formula  space group  system  functional  change in the relaxation volume on pairing [Å³]  largest displacement of a host atom [Å]  Bader charge of B [e]  shortest B-Mo distance [Å]  Bader charge of H [e]  shortest H-Mo distance [Å]
molybdenum  Im-3m  interstitial-interstitial B–H complex, supercell of 108 sites, pair distance 3.10 Å, 1 shared host neighbour, B with 6 and H with 4 neighbouring Mo  DFT (r2SCAN)  0.0  0.41  -1.00  1.98  -0.52  1.82